Computed values

Calculations on Sc3CoGe3 (#12) with r2SCAN yield a volume of 17.6 Å³ per atom.